First-principles data

1. RbAlPH [P63mc]: PET-OMAD-S (machine-learned potential) C44 24.54 GPa, Poisson's ratio (Hill) 0.245, speed of sound (longitudinal, polycrystalline) 5.040 km s⁻¹, speed of sound (shear waves, polycrystal) 2.927 km s⁻¹, Debye characteristic temperature from elastic data 349.1 K
2. tetragonal Ti3WIn2 [P4/mmm]: r2SCAN-L electronic density of states near the Fermi level (within about 0.2 eV) 0.636 states/eV per atom
3. trigonal Mg3Cd2HgS6 [P3m1]: DFT-PBEsol computed VBM–CBM gap 1.06 eV
4. trigonal Ti5TaN6 [P-3m1]: SevenNet-l3i5 (machine-learned potential) average volume per atom 9.8 Å3/atom
5. YLuOs4Si4 [Cmmm]: DFT-PBEsol bulk modulus B0 187 GPa
6. rhombohedral CsRbSrSe2O8 [R3m]: DFT (r2SCAN) (remark: without LO-TO splitting) highest optical phonon frequency at Γ 910 cm-1
7. Zr2TiHfO8 [Imm2]: DFT-PBEsol average volume per atom 12.0 Å3/atom
8. Hg2AgInSe4 [I-42m]: M06-SX computed VBM–CBM gap 0.49 eV
9. Cu3CdZn2O6 [P3m1]: TASK magnetic moment per atom 0.25 μ_B/atom
10. orthorhombic MoPt2 [Immm], ε_[010] = -1%, uniaxial: PET-OMAD-S (machine-learned potential) minimum optical phonon frequency ω_min at the Γ point (imaginary modes negative) 109.5 cm-1
11. orthorhombic PbSiO4 [Cmmm]: DFT-PBEsol formation energy -1.63 eV/atom
12. LaPtSn [P-6m2], -3.6% biaxial strain in the (11-20) plane: PET-MAD-S 1.6 (machine-learned potential) (remark: without LO-TO splitting) highest optical phonon frequency at Γ 179 cm-1
13. rhombohedral ordered Ta0.75Nb0.25Se2 [R-3m]: rVV10 bulk modulus B0 40 GPa
14. BaRaCaSO6 [F-43m]: PET-MAD-S 1.6 (machine-learned potential) minimum optical phonon frequency ω_min at the Γ point (imaginary modes negative) 119.8 cm-1
15. Pb2HgSe2Te [P-3m1]: hybrid DFT (HSE06) computed VBM–CBM gap 0.47 eV
16. Zr2InAs [R3m]: DFT-PBEsol minimum optical phonon frequency ω_min at the Γ point (imaginary modes negative) 81.63 cm-1